compound & symmetry & system & theory & energy of formation [eV] \\
\hline
VSnS$_{3}$Te & P3m1, trigonal & neutral S-on-Sn antisite (S$_{\mathrm{Sn}}$), 24-atom cell, chemical potentials of the pure elements & r2SCAN+D3(BJ) & 3.20 \\